4H-CSi, molybdenum dopant on a carbon site, at the 2b Wyckoff position with 4 Si nearest neighbours, average distance 1.88 Å | HSE06 hybrid DFT | ZPL energy for hole capture by the 0 charge state 1.69 eV | E_rel (h⁺ capture at q = 0) 0.30 eV | mean energy of the phonons coupled to hole capture by a centre of charge 0 75 meV | S (Huang–Rhys, lower bound) for h⁺ capture at q = 0 4.0 | classical barrier ΔE_b for non-radiative hole capture in the 0 charge state 1.61 eV | luminescence band maximum for radiative capture of a hole by the defect with charge 0 1.39 eV